When a gallium-on-zinc substitution (GaZn) in cubic zinc telluride is calculated with r2SCAN+rVV10 (remark: this charge state isn't settled), the Bader charge of the Ga atom (defect charge +1) is 0.74 e and the Bader charge of the Ga atom (defect charge -1) is 0.35 e.
We ran hybrid DFT (HSE06) on an intact H$_{2}$ molecule in the interstitial space of amorphous In–Ga–Zn oxide (In/Ga/Zn = 1/2/1) (Fermi energy at the conduction band edge, relative to gaseous H$_{2}$) (remark: a learned potential made the glass; not checked against measurements) and found that its standard deviation over sites beside voids of the formation energy (charge 0, where H2 stays whole) is 0.10 eV.
When the gas-phase abstraction Ir(acac)(CO)2 + H → Ir(CH3C(O)CHC(CH2)O)(CO)2 + H2 (acac: acetylacetonate) is calculated with ωB97X-D3(BJ), the activation entropy at 298 K and 1 bar (from separated reactants, doublet path) is -89.3 J/(mol K) and the zero-point contribution to the activation enthalpy (from separated reactants, doublet path) is -6.5 kJ/mol.
We ran rev-vdW-DF2 on the reaction Cu(iPr-amd)* → Cu(CH3CH(CH2)NC(CH3)NCH(CH3)CH3)* + H* on Al-terminated θ-CuAl2(001) precovered with 21.9 Cu per nm² (1.83 nm² cell, iPr-amd: N,N'-diisopropylacetamidinate) (remark: this method missed its lab check on clean surfaces' barriers; the surface itself rearranges; counts from the reactant's rearranged layer; the top may be too high, as its layer is in a higher form than the reactant's; the layer is metastable) and found that its energy of the transition state relative to the gas-phase reactant is -3.16 eV.